crystal  functional  spin moment of Yb [μB]
zircon-type YbVO4  r2SCANh  0.99